First-principles data

Compound	Case	Method	Remark	min E_seg vs. substitutional solute in bulk Mo (E_seg < 0: segregation favored) [eV]
Au at the Σ5 (210)[001] symmetric tilt grain boundary in bcc Mo	one solute atom per 0.89 nm²	r2SCAN	this method missed its lab check	-1.36